With AMSET without the carriers' screening of phonons (r2SCAN's bands fitted to HSE06's, with spin-orbit coupling), we obtain for NbNi2Pb2Sc (space group R3m, #160) a mobility of holes at 600 K by AMSET of 39 cm²/(V s), a peak power factor with holes at 600 K by AMSET of 52.2 μW/(cm K²), a Seebeck coefficient with 10¹⁹ holes per cm³ at 600 K by AMSET of 375 μV/K, a peak figure of merit with holes at 600 K for an assumed lattice of 1.40, a mobility of holes at 600 K by AMSET along the second-best axis of 56 cm²/(V s) and a rate at which polar phonons scatter holes in the pure crystal at 600 K of 33.2 per ps.

With AMSET without the carriers' screening of phonons (r2SCAN's bands fitted to HSE06's, with spin-orbit coupling), we obtain for Be2CuGaS4 (space group I-42m, #121) a mobility of holes at 600 K by AMSET of 17 cm²/(V s), a peak power factor with holes at 600 K by AMSET of 13.6 μW/(cm K²), a Seebeck coefficient with 10¹⁹ holes per cm³ at 600 K by AMSET of 456 μV/K, a peak figure of merit with holes at 600 K for an assumed lattice of 0.56, a mobility of holes at 600 K by AMSET along the second-best axis of 17 cm²/(V s) and a rate at which polar phonons scatter holes in the pure crystal at 600 K of 112.8 per ps.

Calculations on Ba3In4O9 (space group R32) with AMSET without the carriers' screening of phonons (r2SCAN's bands fitted to HSE06's, with spin-orbit coupling) yield a mobility of holes at 600 K by AMSET of 1 cm²/(V s), a peak power factor with holes at 600 K by AMSET of 3.2 μW/(cm K²), a Seebeck coefficient with 10¹⁹ holes per cm³ at 600 K by AMSET of 596 μV/K, a peak figure of merit with holes at 600 K for an assumed lattice of 0.18, a mobility of holes at 600 K by AMSET along the second-best axis of 1 cm²/(V s) and a rate at which polar phonons scatter holes in the pure crystal at 600 K of 871.6 per ps.

With AMSET without the carriers' screening of phonons (r2SCAN's bands fitted to HSE06's, with spin-orbit coupling), we obtain for CdCu2Se4Si (space group Pmn21, #31) a mobility of holes at 600 K by AMSET of 16 cm²/(V s), a peak power factor with holes at 600 K by AMSET of 11.2 μW/(cm K²), a Seebeck coefficient with 10¹⁹ holes per cm³ at 600 K by AMSET of 396 μV/K, a peak figure of merit with holes at 600 K for an assumed lattice of 0.42, a mobility of holes at 600 K by AMSET along the second-best axis of 11 cm²/(V s) and a rate at which polar phonons scatter holes in the pure crystal at 600 K of 120.2 per ps.

Calculations on Bi2O9Si3 (space group P63/m, #176) with AMSET without the carriers' screening of phonons (r2SCAN's bands fitted to HSE06's, with spin-orbit coupling) yield a mobility of holes at 600 K by AMSET of 1 cm²/(V s), a peak power factor with holes at 600 K by AMSET of 1.8 μW/(cm K²), a Seebeck coefficient with 10¹⁹ holes per cm³ at 600 K by AMSET of 447 μV/K, a peak figure of merit with holes at 600 K for an assumed lattice of 0.10, a mobility of holes at 600 K by AMSET along the second-best axis of 1 cm²/(V s) and a rate at which polar phonons scatter holes in the pure crystal at 600 K of 664.8 per ps.

Calculations on InGeTe3 (space group P-31m) with AMSET without the carriers' screening of phonons (r2SCAN's bands fitted to HSE06's, with spin-orbit coupling) yield a mobility of holes at 600 K by AMSET of 60 cm²/(V s), a peak power factor with holes at 600 K by AMSET of 16.1 μW/(cm K²), a Seebeck coefficient with 10¹⁹ holes per cm³ at 600 K by AMSET of 302 μV/K, a peak figure of merit with holes at 600 K for an assumed lattice of 0.50, a mobility of holes at 600 K by AMSET along the second-best axis of 82 cm²/(V s) and a rate at which polar phonons scatter holes in the pure crystal at 600 K of 75.1 per ps.

Calculations on Nb2Pd3Se8 (space group Pbam, #55) with AMSET without the carriers' screening of phonons (r2SCAN's bands fitted to HSE06's, with spin-orbit coupling) yield a mobility of holes at 600 K by AMSET of 23 cm²/(V s), a peak power factor with holes at 600 K by AMSET of 17.6 μW/(cm K²), a Seebeck coefficient with 10¹⁹ holes per cm³ at 600 K by AMSET of 465 μV/K, a peak figure of merit with holes at 600 K for an assumed lattice of 0.82, a mobility of holes at 600 K by AMSET along the second-best axis of 22 cm²/(V s) and a rate at which polar phonons scatter holes in the pure crystal at 600 K of 42.6 per ps.

With AMSET without the carriers' screening of phonons (r2SCAN's bands fitted to HSE06's, with spin-orbit coupling), we obtain for Na2O2Pd (space group Immm, #71) a mobility of holes at 600 K by AMSET of 1 cm²/(V s), a peak power factor with holes at 600 K by AMSET of 5.8 μW/(cm K²), a Seebeck coefficient with 10¹⁹ holes per cm³ at 600 K by AMSET of 594 μV/K, a peak figure of merit with holes at 600 K for an assumed lattice of 0.30, a mobility of holes at 600 K by AMSET along the second-best axis of 1 cm²/(V s) and a rate at which polar phonons scatter holes in the pure crystal at 600 K of 579.6 per ps.

With AMSET without the carriers' screening of phonons (r2SCAN's bands fitted to HSE06's, with spin-orbit coupling), we obtain for AgInTe4Zn2 (space group I-42m, #121) a mobility of holes at 600 K by AMSET of 40 cm²/(V s), a peak power factor with holes at 600 K by AMSET of 14.6 μW/(cm K²), a Seebeck coefficient with 10¹⁹ holes per cm³ at 600 K by AMSET of 357 μV/K, a peak figure of merit with holes at 600 K for an assumed lattice of 0.59, a mobility of holes at 600 K by AMSET along the second-best axis of 40 cm²/(V s) and a rate at which polar phonons scatter holes in the pure crystal at 600 K of 74.8 per ps.

Calculations on Ni2Sn2VY (space group R3m, #160) with AMSET without the carriers' screening of phonons (r2SCAN's bands fitted to HSE06's, with spin-orbit coupling) yield a mobility of holes at 600 K by AMSET of 23 cm²/(V s), a peak power factor with holes at 600 K by AMSET of 66.4 μW/(cm K²), a Seebeck coefficient with 10¹⁹ holes per cm³ at 600 K by AMSET of 466 μV/K, a peak figure of merit with holes at 600 K for an assumed lattice of 1.38, a mobility of holes at 600 K by AMSET along the second-best axis of 32 cm²/(V s) and a rate at which polar phonons scatter holes in the pure crystal at 600 K of 36.5 per ps.

Calculations on GaLaSe2 (space group R-3m, #166) (temperature: 600, bands: hse06, carriers: holes, doping: 19) with AMSET without the carriers' screening of phonons (r2SCAN's bands fitted to HSE06's, with spin-orbit coupling) yield a mobility of holes at 600 K by AMSET of 21 cm²/(V s), a mobility of holes at 600 K by AMSET along the second-best axis of 20 cm²/(V s), a share of polar phonons in the pure crystal's scattering of holes at 600 K of 99 %, a rate at which polar phonons scatter holes in the pure crystal at 600 K of 271.8 per ps, a mobility with 10¹⁹ holes per cm³ at 600 K by AMSET of 20 cm²/(V s) and a conductivity with 10¹⁹ holes per cm³ at 600 K by AMSET of 32 S/cm.

With AMSET without the carriers' screening of phonons (r2SCAN's bands fitted to HSE06's, with spin-orbit coupling), we obtain for tetragonal silver indium sulfide a mobility of holes at 600 K by AMSET of 9 cm²/(V s), a peak power factor with holes at 600 K by AMSET of 10.9 μW/(cm K²), a Seebeck coefficient with 10¹⁹ holes per cm³ at 600 K by AMSET of 441 μV/K, a peak figure of merit with holes at 600 K for an assumed lattice of 0.43, a mobility of holes at 600 K by AMSET along the second-best axis of 8 cm²/(V s) and a rate at which polar phonons scatter holes in the pure crystal at 600 K of 170.3 per ps.

With AMSET without the carriers' screening of phonons (r2SCAN's bands fitted to HSE06's, without spin-orbit coupling), we obtain for Cd4HgTe5 (space group R3m, #160) (temperature: 600, bands: hse06, carriers: holes, doping: 19) a mobility of holes at 600 K by AMSET of 13 cm²/(V s), a mobility of holes at 600 K by AMSET along the second-best axis of 17 cm²/(V s), a share of polar phonons in the pure crystal's scattering of holes at 600 K of 91 %, a rate at which polar phonons scatter holes in the pure crystal at 600 K of 153.6 per ps, a mobility with 10¹⁹ holes per cm³ at 600 K by AMSET of 11 cm²/(V s) and a conductivity with 10¹⁹ holes per cm³ at 600 K by AMSET of 18 S/cm.

With AMSET without the carriers' screening of phonons (r2SCAN's bands fitted to HSE06's, without spin-orbit coupling), we obtain for O14RaTa8 (space group Pbam, #55) (temperature: 600, bands: hse06, carriers: holes, doping: 19) a mobility of holes at 600 K by AMSET of 1 cm²/(V s), a mobility of holes at 600 K by AMSET along the second-best axis of 1 cm²/(V s), a share of polar phonons in the pure crystal's scattering of holes at 600 K of 85 %, a rate at which polar phonons scatter holes in the pure crystal at 600 K of 223.7 per ps, a mobility with 10¹⁹ holes per cm³ at 600 K by AMSET of 1 cm²/(V s) and a conductivity with 10¹⁹ holes per cm³ at 600 K by AMSET of 1 S/cm.

With AMSET without the carriers' screening of phonons (r2SCAN's bands fitted to HSE06's, with spin-orbit coupling), we obtain for BNa3P2 (space group P21/c, #14) a mobility of holes at 600 K by AMSET of 2 cm²/(V s), a peak power factor with holes at 600 K by AMSET of 1.8 μW/(cm K²), a Seebeck coefficient with 10¹⁹ holes per cm³ at 600 K by AMSET of 431 μV/K, a peak figure of merit with holes at 600 K for an assumed lattice of 0.10, a mobility of holes at 600 K by AMSET along the second-best axis of 2 cm²/(V s) and a rate at which polar phonons scatter holes in the pure crystal at 600 K of 619.5 per ps.

With AMSET without the carriers' screening of phonons (r2SCAN's bands fitted to HSE06's, with spin-orbit coupling), we obtain for Bi2OS2 (space group P4/nmm, #129) a mobility of holes at 600 K by AMSET of 47 cm²/(V s), a peak power factor with holes at 600 K by AMSET of 17.6 μW/(cm K²), a Seebeck coefficient with 10¹⁹ holes per cm³ at 600 K by AMSET of 347 μV/K, a peak figure of merit with holes at 600 K for an assumed lattice of 0.74, a mobility of holes at 600 K by AMSET along the second-best axis of 70 cm²/(V s) and a rate at which polar phonons scatter holes in the pure crystal at 600 K of 149.8 per ps.

With AMSET without the carriers' screening of phonons (r2SCAN's bands fitted to HSE06's, with spin-orbit coupling), we obtain for Ga2Ru (space group Fddd, #70) a mobility of holes at 600 K by AMSET of 204 cm²/(V s), a peak power factor with holes at 600 K by AMSET of 27.1 μW/(cm K²), a Seebeck coefficient with 10¹⁹ holes per cm³ at 600 K by AMSET of 205 μV/K, a peak figure of merit with holes at 600 K for an assumed lattice of 0.53, a mobility of holes at 600 K by AMSET along the second-best axis of 152 cm²/(V s) and a rate at which polar phonons scatter holes in the pure crystal at 600 K of 41.4 per ps.

Calculations on MgCd2Se3 (space group Imm2) with AMSET without the carriers' screening of phonons (r2SCAN's bands fitted to HSE06's, with spin-orbit coupling) yield a mobility of holes at 600 K by AMSET of 7 cm²/(V s), a peak power factor with holes at 600 K by AMSET of 8.3 μW/(cm K²), a Seebeck coefficient with 10¹⁹ holes per cm³ at 600 K by AMSET of 443 μV/K, a peak figure of merit with holes at 600 K for an assumed lattice of 0.35, a mobility of holes at 600 K by AMSET along the second-best axis of 6 cm²/(V s) and a rate at which polar phonons scatter holes in the pure crystal at 600 K of 242.2 per ps.

Calculations on pyrite-type CdS2 (space group Pa-3) with AMSET without the carriers' screening of phonons (r2SCAN's bands fitted to HSE06's, with spin-orbit coupling) yield a mobility of holes at 600 K by AMSET of 14 cm²/(V s), a peak power factor with holes at 600 K by AMSET of 15.2 μW/(cm K²), a Seebeck coefficient with 10¹⁹ holes per cm³ at 600 K by AMSET of 438 μV/K, a peak figure of merit with holes at 600 K for an assumed lattice of 0.60, a mobility of holes at 600 K by AMSET along the second-best axis of 14 cm²/(V s) and a rate at which polar phonons scatter holes in the pure crystal at 600 K of 220.7 per ps.

With AMSET without the carriers' screening of phonons (r2SCAN's bands fitted to HSE06's, with spin-orbit coupling), we obtain for BrF3RbSb (space group P-1, #2) a mobility of holes at 600 K by AMSET of 0.0 cm²/(V s), a peak power factor with holes at 600 K by AMSET of 0.6 μW/(cm K²), a Seebeck coefficient with 10¹⁹ holes per cm³ at 600 K by AMSET of 574 μV/K, a peak figure of merit with holes at 600 K for an assumed lattice of 0.04, a mobility of holes at 600 K by AMSET along the second-best axis of 0.0 cm²/(V s) and a rate at which polar phonons scatter holes in the pure crystal at 600 K of 1969.9 per ps.

Calculations on Ba3Ir(CN)3 (space group P63/m) (temperature: 600, carriers: holes, doping: 19) with AMSET, without screening, in r2SCAN with spin-orbit coupling yield a mobility of holes at 600 K by AMSET of 1 cm²/(V s), a Seebeck coefficient with 10¹⁹ holes per cm³ at 600 K by AMSET of 541 μV/K and a peak power factor with holes at 600 K by AMSET of 4.1 μW/(cm K²).

With AMSET without the carriers' screening of phonons (r2SCAN's bands fitted to HSE06's, with spin-orbit coupling), we obtain for AgAlCd2S4 (space group Pmn21, #31) (temperature: 600, bands: hse06, carriers: holes, doping: 19) a mobility of holes at 600 K by AMSET of 2 cm²/(V s), a mobility of holes at 600 K by AMSET along the second-best axis of 2 cm²/(V s), a share of polar phonons in the pure crystal's scattering of holes at 600 K of 91 %, a rate at which polar phonons scatter holes in the pure crystal at 600 K of 345.9 per ps, a mobility with 10¹⁹ holes per cm³ at 600 K by AMSET of 2 cm²/(V s) and a conductivity with 10¹⁹ holes per cm³ at 600 K by AMSET of 3 S/cm.

With AMSET without the carriers' screening of phonons (r2SCAN's bands fitted to HSE06's, with spin-orbit coupling), we obtain for Al2PSb (space group I-42d, #122) a mobility of holes at 600 K by AMSET of 52 cm²/(V s), a peak power factor with holes at 600 K by AMSET of 32.3 μW/(cm K²), a Seebeck coefficient with 10¹⁹ holes per cm³ at 600 K by AMSET of 413 μV/K, a peak figure of merit with holes at 600 K for an assumed lattice of 0.87, a mobility of holes at 600 K by AMSET along the second-best axis of 46 cm²/(V s) and a rate at which polar phonons scatter holes in the pure crystal at 600 K of 41.1 per ps.

With AMSET, without screening, in r2SCAN with spin-orbit coupling, we obtain for wurtzite-stannite Cu2MgSe4Si (temperature: 600, carriers: holes, doping: 19) a mobility of holes at 600 K by AMSET of 11 cm²/(V s), a Seebeck coefficient with 10¹⁹ holes per cm³ at 600 K by AMSET of 430 μV/K and a peak power factor with holes at 600 K by AMSET of 8.9 μW/(cm K²).

With AMSET without the carriers' screening of phonons (r2SCAN's bands fitted to HSE06's, with spin-orbit coupling), we obtain for CdGe2P4Zn (space group I-4, #82) a mobility of holes at 600 K by AMSET of 88 cm²/(V s), a peak power factor with holes at 600 K by AMSET of 51.1 μW/(cm K²), a Seebeck coefficient with 10¹⁹ holes per cm³ at 600 K by AMSET of 425 μV/K, a peak figure of merit with holes at 600 K for an assumed lattice of 1.34, a mobility of holes at 600 K by AMSET along the second-best axis of 82 cm²/(V s) and a rate at which polar phonons scatter holes in the pure crystal at 600 K of 33.8 per ps.

With AMSET without the carriers' screening of phonons (r2SCAN's bands fitted to HSE06's, with spin-orbit coupling), we obtain for cadmium germanium phosphide chalcopyrite a mobility of holes at 600 K by AMSET of 88 cm²/(V s), a peak power factor with holes at 600 K by AMSET of 31.9 μW/(cm K²), a Seebeck coefficient with 10¹⁹ holes per cm³ at 600 K by AMSET of 352 μV/K, a peak figure of merit with holes at 600 K for an assumed lattice of 0.80, a mobility of holes at 600 K by AMSET along the second-best axis of 77 cm²/(V s) and a rate at which polar phonons scatter holes in the pure crystal at 600 K of 39.7 per ps.

With AMSET without the carriers' screening of phonons (r2SCAN's bands fitted to HSE06's, with spin-orbit coupling), we obtain for La2OSe2 (space group P21/c, #14) a mobility of holes at 600 K by AMSET of 2 cm²/(V s), a peak power factor with holes at 600 K by AMSET of 2.3 μW/(cm K²), a Seebeck coefficient with 10¹⁹ holes per cm³ at 600 K by AMSET of 430 μV/K, a peak figure of merit with holes at 600 K for an assumed lattice of 0.13, a mobility of holes at 600 K by AMSET along the second-best axis of 1 cm²/(V s) and a rate at which polar phonons scatter holes in the pure crystal at 600 K of 497.5 per ps.

Calculations on KLuTe3Zn (space group Cmcm, #63) with AMSET without the carriers' screening of phonons (r2SCAN's bands fitted to HSE06's, with spin-orbit coupling) yield a mobility of holes at 600 K by AMSET of 14 cm²/(V s), a peak power factor with holes at 600 K by AMSET of 4.8 μW/(cm K²), a Seebeck coefficient with 10¹⁹ holes per cm³ at 600 K by AMSET of 334 μV/K, a peak figure of merit with holes at 600 K for an assumed lattice of 0.23, a mobility of holes at 600 K by AMSET along the second-best axis of 13 cm²/(V s) and a rate at which polar phonons scatter holes in the pure crystal at 600 K of 259.6 per ps.

With AMSET without the carriers' screening of phonons (r2SCAN's bands fitted to HSE06's, with spin-orbit coupling), we obtain for BiScS3 (space group Pnma) (temperature: 600, bands: hse06, carriers: holes, doping: 19) a mobility of holes at 600 K by AMSET of 4 cm²/(V s), a mobility of holes at 600 K by AMSET along the second-best axis of 5 cm²/(V s), a share of polar phonons in the pure crystal's scattering of holes at 600 K of 98 %, a rate at which polar phonons scatter holes in the pure crystal at 600 K of 320.1 per ps, a mobility with 10¹⁹ holes per cm³ at 600 K by AMSET of 4 cm²/(V s) and a conductivity with 10¹⁹ holes per cm³ at 600 K by AMSET of 7 S/cm.

With AMSET without the carriers' screening of phonons (r2SCAN's bands fitted to HSE06's, with spin-orbit coupling), we obtain for CaPb3Te4 (space group R-3m, #166) (temperature: 600, bands: hse06, carriers: holes, doping: 19) a mobility of holes at 600 K by AMSET of 76 cm²/(V s), a mobility of holes at 600 K by AMSET along the second-best axis of 105 cm²/(V s), a share of polar phonons in the pure crystal's scattering of holes at 600 K of 99 %, a rate at which polar phonons scatter holes in the pure crystal at 600 K of 123.5 per ps, a mobility with 10¹⁹ holes per cm³ at 600 K by AMSET of 57 cm²/(V s) and a conductivity with 10¹⁹ holes per cm³ at 600 K by AMSET of 91 S/cm.

With AMSET without the carriers' screening of phonons (r2SCAN's bands fitted to HSE06's, with spin-orbit coupling), we obtain for As4GeSiZn2 (space group I-4, #82) a mobility of holes at 600 K by AMSET of 146 cm²/(V s), a Seebeck coefficient with 10¹⁹ holes per cm³ at 600 K by AMSET of 366 μV/K, a mobility of holes at 600 K by AMSET along the second-best axis of 139 cm²/(V s), a rate at which polar phonons scatter holes in the pure crystal at 600 K of 23.6 per ps, a share of polar phonons in the pure crystal's scattering of holes at 600 K of 86 % and a conductivity with 10¹⁹ holes per cm³ at 600 K by AMSET of 142 S/cm.

Calculations on AsBe2P3Sn2 (space group C2, #5) with AMSET without the carriers' screening of phonons (r2SCAN's bands fitted to HSE06's, with spin-orbit coupling) yield a mobility of holes at 600 K by AMSET of 126 cm²/(V s), a Seebeck coefficient with 10¹⁹ holes per cm³ at 600 K by AMSET of 332 μV/K, a mobility of holes at 600 K by AMSET along the second-best axis of 118 cm²/(V s), a rate at which polar phonons scatter holes in the pure crystal at 600 K of 33.5 per ps, a share of polar phonons in the pure crystal's scattering of holes at 600 K of 93 % and a conductivity with 10¹⁹ holes per cm³ at 600 K by AMSET of 125 S/cm.